First-principles data

(100)-oriented AgInW2O8 surface in #13, terminated by half a plane of Ag over O, from the bulk band edges
functional: DFT-r2SCAN
ionization energy: 4.76 eV

(010)-oriented Ag2CdZn3Ga2S8 surface in #1, terminated by S over Ag, from the bulk band edges
functional: DFT-HSE06
ionization energy: 6.71 eV

(001)-oriented Cu2In2SeS3 surface in #5, terminated by S over In, from the bulk band edges
functional: DFT-r2SCAN
ionization energy: 5.29 eV

MgGeAs2 in I-42d, (110) surface, ending in As over MgGe, from the bulk band edges
functional: DFT-r2SCAN
ionization energy: 5.21 eV

NiAu2F8 in P21/c, (011) surface, ending in F over F, Au, F and F, from the bulk band edges
functional: r2SCAN+U
ionization energy: 9.48 eV

(01-12)-oriented GaCr(BO3)2 surface in #148, terminated by half a plane of B2O2 over 2 O, from the bulk band edges
functional: DFT-HSE06
ionization energy: 9.17 eV

Ti2Si2O7 in C2/m, (001) surface, ending in Si over O, from the bulk band edges
functional: r2SCAN+U
ionization energy: 5.21 eV

(10-10)-oriented La3NiInS7 surface in #173, terminated by half a plane of Ni over S, from the bulk band edges
functional: DFT-r2SCAN
ionization energy: 5.85 eV

LaSi2P6 in Cmc21, (010) surface, ending in 3 P over LaP3, from the bulk band edges
functional: DFT-HSE06
ionization energy: 5.29 eV

(30-1)-oriented LaY3S6 surface in #11, terminated by S over 2 S, from the bulk band edges
functional: DFT-r2SCAN
ionization energy: 6.26 eV

(110)-oriented KAlTe2 surface in #140, terminated by half a plane of K over Te, from the bulk band edges
functional: r2SCAN+rVV10
ionization energy: 3.42 eV

Cs3AlO3 in P21/c, (110) surface, ending in Cs (out of CsO) over O, Cs (out of CsO), O, Cs, Al and 2 O, from the bulk band edges
functional: DFT-HSE06
ionization energy: 2.88 eV